DFT results

formula; symmetry; case; method; remark; result
Ga2In3BAsSb5; Pmm2; -; r2SCAN meta-GGA; -; volume per atom 28.9 A^3/atom
SiGe; Pmma; (001) surface, 16.6 Å film, hydrogen-capped; HSE06 hybrid DFT; -; electron affinity χ 3.56 eV
Ba2O8Zr3; C2/m; -; r2SCAN meta-GGA; -; electron band mass 1.36 mₑ
MoTe8TiW2; Pmm2; neutral Vac_W (site 1 of 2), 24-atom cell; r2SCAN meta-GGA; -; near-Fermi-level density of states (DOS, window half-width ≈ 0.4 eV) 0.620 states/eV per atom
(11-20)-oriented In2Mg2SrZn2 surface; R-3m; 9.2 Å film; HSE06 hybrid DFT; doubtful: it includes the strain energy of another functional's geometry; surface energy 0.72 J/m²
AsLa3Mg6P8Zn3; P321; far pair; r2SCAN meta-GGA; -; "calculated widest DOS gap near the Fermi level EF 0.818 eV; calculated occupied-unoccupied gap 0.818 eV"
Zr6AuAg; I4/mmm; (100) surface, 6.7 Å film; DFT (PBEsol); -; near-Fermi-level density of states (DOS, window half-width ≈ 0.2 eV) 1.613 states/eV per atom
ordered Ba0.25Sr0.75LaNSe; P1; -; PET-OMat-S (machine-learned potential); -; volume per atom 28.4 A^3/atom